- NbAs (niobium monoarsenide) [#109]: HSE06 + SOC intrinsic electron or hole concentration at 300 K 2.6e+19 cm⁻³, intrinsic electron or hole concentration at 600 K 8.5e+19 cm⁻³, intrinsic electron or hole concentration at 900 K 1.9e+20 cm⁻³
- wurtzite boron monophosphide: r2SCAN + SOC intrinsic electron or hole concentration at 600 K 3.5e+14 cm⁻³, intrinsic electron or hole concentration at 900 K 3.4e+16 cm⁻³
- ordered Hg₀.₅Zn₀.₅Se [#115]: r2SCAN + SOC (remark: The undoped crystal's own electrons and holes change the coefficient by 10 μV/K or more up to 10¹⁸ per cm³ at 600 K and up to 10¹⁹ at 900 K, and the second set's often at heavier doping and lower temperature too. Those values, of which some even have their sign reversed, hang on the gap, and on giving electrons and holes the same relaxation time. r2SCAN usually makes a gap too narrow. HSE06 gives these bands a gap of 0.79 eV) intrinsic electron or hole concentration at 300 K 3.6e+15 cm⁻³, intrinsic electron or hole concentration at 600 K 2.9e+17 cm⁻³, intrinsic electron or hole concentration at 900 K 1.8e+18 cm⁻³
- Cu₂CdSnSe₂S₂ [#5]: HSE06 + SOC intrinsic electron or hole concentration at 600 K 5.4e+15 cm⁻³, intrinsic electron or hole concentration at 900 K 1.8e+17 cm⁻³
- stannite copper magnesium tin sulfide: r2SCAN + SOC (remark: The undoped crystal's own electrons and holes change the coefficient by 10 μV/K or more up to 10¹⁸ per cm³ at 600 K and up to 10¹⁹ at 900 K, and the second set's often at heavier doping and lower temperature too. Those values, of which some even have their sign reversed, hang on the gap, and on giving electrons and holes the same relaxation time. r2SCAN usually makes a gap too narrow. HSE06 gives these bands a gap of 1.47 eV) intrinsic electron or hole concentration at 300 K 8.4e+13 cm⁻³, intrinsic electron or hole concentration at 600 K 1.1e+17 cm⁻³, intrinsic electron or hole concentration at 900 K 1.7e+18 cm⁻³
- BiZnO₃ [#146]: r2SCAN + SOC (remark: The undoped crystal's own electrons and holes change the coefficient by 10 μV/K or more up to 10¹⁸ per cm³ at 600 K and up to 10¹⁹ at 900 K, and the second set's often at heavier doping and lower temperature too. Those values, of which some even have their sign reversed, hang on the gap, and on giving electrons and holes the same relaxation time. r2SCAN usually makes a gap too narrow. HSE06 gives these bands a gap of 1.46 eV) intrinsic electron or hole concentration at 600 K 1.3e+17 cm⁻³, intrinsic electron or hole concentration at 900 K 3.3e+18 cm⁻³
- Cu2CdGeTeSe3 [Cm]: r2SCAN + SOC (remark: The undoped crystal's own electrons and holes change the coefficient by 10 μV/K or more up to 10¹⁸ per cm³ at 300 K, up to 10¹⁹ at 600 K and up to 10²⁰ at 900 K, and the second set's often at heavier doping and lower temperature too. Those values, of which some even have their sign reversed, hang on the gap, and on giving electrons and holes the same relaxation time. r2SCAN usually makes a gap too narrow. HSE06 gives these bands a gap of 0.72 eV) intrinsic electron or hole concentration at 300 K 2.1e+17 cm⁻³, intrinsic electron or hole concentration at 600 K 2.5e+18 cm⁻³, intrinsic electron or hole concentration at 900 K 1.1e+19 cm⁻³
- BaAgVS4 [P21/m]: HSE06 + SOC intrinsic electron or hole concentration at 900 K 4.7e+15 cm⁻³
- Bi₂Te₃ (dibismuth tritelluride) [#42]: r2SCAN + SOC (remark: The undoped crystal's own electrons and holes change the coefficient by 10 μV/K or more up to 10¹⁹ per cm³ at 300 K, up to 10²⁰ at 600 K and up to 10²⁰ at 900 K, and the second set's often at heavier doping and lower temperature too. Those values, of which some even have their sign reversed, hang on the gap, and on giving electrons and holes the same relaxation time. r2SCAN usually makes a gap too narrow. HSE06 gives these bands a gap of 0.18 eV) intrinsic electron or hole concentration at 300 K 1e+18 cm⁻³, intrinsic electron or hole concentration at 600 K 1.3e+19 cm⁻³, intrinsic electron or hole concentration at 900 K 3.9e+19 cm⁻³
- Bi3InS6 [Cmc21]: HSE06 + SOC intrinsic electron or hole concentration at 900 K 6.2e+16 cm⁻³
- Ag₂BeSiTe₄ [#82]: HSE06 + SOC intrinsic electron or hole concentration at 900 K 3.9e+15 cm⁻³
- CdInSbS [R3m]: r2SCAN + SOC (remark: The undoped crystal's own electrons and holes change the coefficient by 10 μV/K or more up to 10¹⁹ per cm³ at 300 K, up to 10¹⁹ at 600 K and up to 10²⁰ at 900 K, and the second set's often at heavier doping and lower temperature too. Those values hang on the gap, and on giving electrons and holes the same relaxation time. r2SCAN usually makes a gap too narrow. HSE06 gives these bands a gap of 0.04 eV) intrinsic electron or hole concentration at 300 K 4.2e+18 cm⁻³, intrinsic electron or hole concentration at 600 K 1.3e+19 cm⁻³, intrinsic electron or hole concentration at 900 K 2.5e+19 cm⁻³
- Cu₃VTeS₃ [#160]: HSE06 + SOC intrinsic electron or hole concentration at 900 K 1.9e+16 cm⁻³
- chalcopyrite copper thiogallate [#122]: r2SCAN + SOC intrinsic electron or hole concentration at 900 K 2e+16 cm⁻³
- MgHg₂Se₃ [#44]: r2SCAN + SOC (remark: The undoped crystal's own electrons and holes change the coefficient by 10 μV/K or more up to 10¹⁸ per cm³ at 600 K and up to 10¹⁹ at 900 K, and the second set's often at heavier doping and lower temperature too. Those values, of which some even have their sign reversed, hang on the gap, and on giving electrons and holes the same relaxation time. r2SCAN usually makes a gap too narrow. HSE06 gives these bands a gap of 0.88 eV) intrinsic electron or hole concentration at 300 K 4.2e+14 cm⁻³, intrinsic electron or hole concentration at 600 K 1.3e+17 cm⁻³, intrinsic electron or hole concentration at 900 K 1.2e+18 cm⁻³
- Bi2Pt2O7 [Fd-3m]: r2SCAN + SOC (remark: The undoped crystal's own electrons and holes change the coefficient by 10 μV/K or more up to 10¹⁸ per cm³ at 600 K and up to 10¹⁹ at 900 K, and the second set's often at heavier doping and lower temperature too. Those values hang on the gap, and on giving electrons and holes the same relaxation time. r2SCAN usually makes a gap too narrow. HSE06 gives these bands a gap of 1.83 eV) intrinsic electron or hole concentration at 600 K 2.5e+17 cm⁻³, intrinsic electron or hole concentration at 900 K 5.6e+18 cm⁻³
- BaTeS2 [Imm2]: HSE06 + SOC intrinsic electron or hole concentration at 900 K 4.3e+15 cm⁻³
- Cu₂CdGeSeS₃ [#8]: HSE06 + SOC intrinsic electron or hole concentration at 900 K 6.6e+15 cm⁻³
- Sc₂S₃ (discandium trisulfide) [#12]: r2SCAN + SOC intrinsic electron or hole concentration at 600 K 3e+14 cm⁻³, intrinsic electron or hole concentration at 900 K 4.3e+16 cm⁻³
- In₂Te₂S [#44]: HSE06 + SOC intrinsic electron or hole concentration at 900 K 9.8e+14 cm⁻³
- Zn₂Sn₂As₃N [#5]: HSE06 + SOC intrinsic electron or hole concentration at 300 K 1.1e+16 cm⁻³, intrinsic electron or hole concentration at 600 K 4.9e+17 cm⁻³, intrinsic electron or hole concentration at 900 K 2.5e+18 cm⁻³
- MgAgAs-type TiPtGe: r2SCAN + SOC (remark: The undoped crystal's own electrons and holes change the coefficient by 10 μV/K or more up to 10¹⁹ per cm³ at 900 K, and the second set's often at heavier doping and lower temperature too. Those values hang on the gap, and on giving electrons and holes the same relaxation time) intrinsic electron or hole concentration at 600 K 1.8e+16 cm⁻³, intrinsic electron or hole concentration at 900 K 9.5e+17 cm⁻³
- BaAu₂GeSeS₃ [#1]: HSE06 + SOC intrinsic electron or hole concentration at 900 K 4.7e+15 cm⁻³
- PdPS (palladium phosphide sulfide) [#60]: r2SCAN + SOC (remark: The undoped crystal's own electrons and holes change the coefficient by 10 μV/K or more up to 10¹⁹ per cm³ at 900 K, and the second set's often at heavier doping and lower temperature too. Those values, of which some even have their sign reversed, hang on the gap, and on giving electrons and holes the same relaxation time. r2SCAN usually makes a gap too narrow. HSE06 gives these bands a gap of 1.80 eV) intrinsic electron or hole concentration at 600 K 2.4e+16 cm⁻³, intrinsic electron or hole concentration at 900 K 1.2e+18 cm⁻³